When tetragonal BaBi2Mn2 (space group I4/mmm) (under 1.5 GPa) is calculated with r2SCAN+rVV10, the net magnetization is 0.00 μB/atom.